Calculated properties

RPA@PBEsol//r²SCAN+rVV10 run on Mo(CO)6 adsorbed on bare β-Si3N4(0001), coverage 0.67 per nm², intact (remark: not checked against measurements; the surface is metastable, as it has a lower form; at best metastable, as a reacted form is lower in r2SCAN+rVV10) finished: binding energy to the surface (negative if bound) = -4.77 eV
r2SCAN run on substitutional Ti at the Σ5(310)[001] symmetric tilt grain boundary in fcc Cu, uniaxial tensile strain along the GB normal at 0 K with fixed transverse dimensions, one titanium atom per 0.20 nm² of GB, bicrystal of 40 sites, 3.6 Å wide at its narrowest, 12 Å between GBs, strain measured from the undoped bicrystal's length finished: distance between the Cu-Ti neighbours that the load stretches most (at the highest stress) = 3.90 Å, maximum cavity radius at peak stress, measured to the closest nucleus = 2.2 angstrom, maximum lateral displacement between neighbouring atoms at peak stress = 0.2 angstrom
r²SCAN ΔSCF on r²SCAN+rVV10 geometries run on hydroxylated hexagonal La2O3(0001), with 10.0 OH per nm², Ti atom (in C6H18N3Ti; bonded to 3 N, and to 2 O of the surface) of the adsorbed product of the step O-H* + Ti(NMe2)4 → O-Ti(NMe2)3* + HNMe2, coverage 0.83 per nm² (remark: not checked against measurements; one of several forms of this termination; the surface is metastable, as it has a lower form; the product may have lower forms; less sure for a transition metal in a compound) finished: initial-state part of the Ti 2p3/2 shift (relative to Ti bonded to 4 N in gaseous Ti(NMe2)4) = -0.12 eV
r2SCAN run on amorphous In-Zn oxide (In:Zn = 2:1), In atom (bonded to 6 O; 3.79 Å from the defect) at an O vacancy (charge +2; the missing O was bonded to 3 In; nearest metals In at 2.0 Å, In at 2.5 Å, In at 3.4 Å, In at 3.5 Å and In at 3.7 Å) (remark: such values missed their lab check, which had only other elements; a learned potential made the glass) finished: ¹¹⁵In NQCC (C_Q) = -126 MHz, EFG tensor asymmetry = 0.54
PBEsol run on Ge at the fcc Rh Σ9 (221)[11̄0] symmetric tilt GB, one impurity atom per 0.87 nm² (remark: the same calculation in r2SCAN missed its lab check) finished: E_seg,min (from a bulk Rh substitutional site, negative if bound) = -0.45 eV
r²SCAN+rVV10 run on anatase cell of 16 TiO₂ units with 1 Be and 1 W occupying Ti positions, most stable of the configurations tested, unstressed, P1 space group (remark: not checked against measurements) finished: O weight at the valence band maximum (VBM) = 0.97, normalised weight w_Ti at the conduction band edge = 0.80, normalised weight w_W at the conduction band edge = 0.14, normalised weight w_O at the conduction band edge = 0.06
HSE06 run on cassiterite (tin(IV) oxide), tin vacancy, spin-polarized, total moment 1 μB at charge state -3 and 0 μB at charge state -4 (remark: an unsure charge correction; the carrier changes its orbital on the way; such barriers missed their lab check, and real ones can be far lower) finished: electron capture barrier E_b (classical, CCD, initial charge state q = -3) = 0.15 eV, Marcus electron-capture barrier, q = -3 = 0.12 eV, Marcus barrier for valence-band hole capture by the -4 charge state = 0.37 eV
r2SCAN run on amorphous InGaZnO_x (In/Ga/Zn molar ratio 2/3/1), O atom (bonded to 2 In, 1 Ga and 1 Zn; 2.88 Å from the defect) at an O vacancy (charge 0; the missing O was bonded to 1 In and 2 Ga; nearest metals Ga at 1.6 Å, In at 1.7 Å, Ga at 2.2 Å, Zn at 2.9 Å and In at 3.1 Å) (remark: such values missed their lab check; a learned potential made the glass; the sign means little, as η is near 1) finished: ¹⁷O quadrupolar coupling constant C_Q = 2.15 MHz, EFG tensor asymmetry = 0.96
r2SCAN run on a-Ga-Zn-O (cation ratio Ga:Zn = 5:1), Ga atom (bonded to 4 O at 1.81 to 1.88 Å) (the 2nd highest in coupling of 4 such), melt-quench model no. 6, without defects (remark: such values missed their lab check; a learned potential made the glass) finished: ⁷¹Ga C_Q = 14.2 MHz, EFG tensor asymmetry = 0.47
HSE06 on r²SCAN geometries run on amorphous In-Ga-Zn oxide (In:Ga:Zn = 10:1:1), O atom (bonded to 3 In and 1 Zn; to 3 In without the defect; 2.79 Å from the defect) at interstitial H (charge -1; as H on metal; nearest metals In at 1.8 Å, In at 2.8 Å, Zn at 2.9 Å, Ga at 3.2 Å and In at 3.2 Å) (remark: such values missed their lab check; a learned potential made the glass; usually not the lowest form at this charge; includes a lasting rearrangement of the glass) finished: ¹⁷O quadrupolar coupling constant C_Q = 2.81 MHz
optB88-vdW//rev-vdW-DF2 run on HCOO adsorbed on Ru(0001) precovered with 1.9 chd per nm², 1.59 nm² cell, chd: 1,3-cyclohexadiene (remark: the same calculation in rev-vdW-DF2 missed its lab check on clean surfaces) finished: formation energy relative to H₂O(g), CH₄(g) and H₂(g) = 0.44 eV
HSE06 on r²SCAN geometries run on amorphous InGaZnO_x (In/Ga/Zn molar ratio 2/1/3), Zn atom (bonded to 5 O at 1.92 to 2.50 Å), melt-quench model no. 5, without defects (remark: such values missed their lab check; a learned potential made the glass) finished: ⁶⁷Zn quadrupole coupling constant (C_Q) = 12.2 MHz